Calculated properties

With HSE06@PBE, we obtain for BaPbSn2O6 (space group Amm2) ((001) in-plane biaxial strain of -0.8%) a calculated energy gap of 2.38 eV.

With rev-vdW-DF2, we obtain for ZrTaNb2N4 (space group P-6m2) (+1.5% uniaxial strain along [0001]) a N(E) within ~0.2 eV of EF of 0.224 states/eV per atom, a strain energy of 4.263 meV per atom and a σ_uniaxial (tensile > 0) of 8.161 GPa.

Calculations on W3ReSe8 (space group P-6m2) with DFT (LDA) yield a N(E) within ~0.4 eV of EF of 0.252 states/eV per atom and a maximum local spin moment of 0.000 Bohr magnetons.

Calculations on CoAu3AgCd3 (space group P4mm) with DFT-PBEsol yield a net spin moment of 0.17 Bohr magnetons per atom.

Calculations on Mn4H5 (space group P-42m) (at the lattice parameters of Ti4H5) with DFT (LDA) yield a net spin moment of 1.41 Bohr magnetons per atom.

With MACE-MPA-0 (machine-learned potential), we obtain for NbW3Si8 (space group Cmmm) a GH of 185.7 GPa and an E_VRH of 457.6 GPa.

With DFT-PBE, we obtain for Fe2Co4InSi (space group R-3m) a lattice constant a of 4.083 Å, a c-axis length of 20.38 Å, a calculated density of 8.301 g/cc and an average nearest-neighbor distance of 2.393 Å.

Calculations on In3BN4 (space group Pm) with hybrid DFT (HSE06) yield a calculated energy gap of 0.99 eV.

With DFT-PBEsol, we obtain for WC-type NbN ((0001) in-plane biaxial strain of -1%) a lattice constant a of 2.904 Å, a c-axis length of 2.866 Å, a calculated density of 8.479 g/cc, an average nearest-neighbor distance of 2.206 Å, a d_min(N–first shell) of 2.206 Å and a maximum first-shell bond length around nitrogen of 2.206 Å. Experiment gives unstrained NbN (WC type, P-6m2) a = 2.95, c = 2.772 Å (N-deficient, NbN0.80-NbN0.90). Experiment gives unstrained NbN (cubic, Fm-3m) a density of 8.47 g/cm³ (298 K).

Calculations on Si3C (space group P3m1) with GFN1-xTB (tight binding) yield a N(E) within ~0.4 eV of EF of 0.113 states/eV per atom.

With SevenNet-0 (machine-learned potential), we obtain for 4H-SiC (space group P63mc) (-0.8% biaxial strain in the (0001) plane) a strain energy of 2.073 meV per atom and an average of the two in-plane principal stresses (tension taken as positive) of -4.026 GPa.

Calculations on MgSnN2 (space group P3m1) with DFT-PBE yield a mean atomic volume of 14.4 A^3/atom.